DFT results

hydroxyl-covered (0001) face of alpha-Al2O3 bearing 15.3 bridged OH groups per square nanometre, Sn atom (bonded to 2 Cl, and to O of the surface) of intact adsorbed SnCl2, surface concentration Γ = 0.73 nm⁻² | PBEsol ΔSCF on r²SCAN+rVV10 geometries (remark: not checked against measurements) | core-level Sn 3d5/2 binding-energy shift (relative to Sn bonded to 2 Cl in gaseous SnCl2) -3.37 eV